r2SCAN+rVV10 run on α-cristobalite SiO2(101) with a surface F concentration of 4.9 × 10¹⁴ atoms/cm², etch step (*O)3SiF + HF(g) + NH3(g) → (*O)2SiF2 + *OH + NH3(g) (HF breaking the Si-O back bond, with NH3 as the proton's relay), 1.63 nm² surface cell (remark: not checked against measurements) finished: E(slab with both reactants co-adsorbed) − E(slab) − ΣE(isolated molecules) = -1.16 eV, reaction energy from separated reactants to separated products = -0.41 eV, ΔE (separated reactants → adsorbed products) = -0.94 eV, E_des of the gaseous product = 0.54 eV
HSE06-D3(BJ)//r2SCAN+rVV10 run on beta-Si3N4 (0001) surface bearing 6.0 NH2 and 6.0 NH per nm², etch step (*N)2(*NH)Si(NH2) + HF(g) + MeOH(g) → (*N)2(*NH)SiF + CH3OH(g) + NH3(g) (HF replacing NH2, with MeOH as the proton's relay), 1.50 nm² surface cell (remark: not checked against measurements; a proton is already shared or passed in the adsorbed state; other bonds change too) finished: initial-state coadsorption energy E_coads for both molecules (negative values indicate binding) = -1.38 eV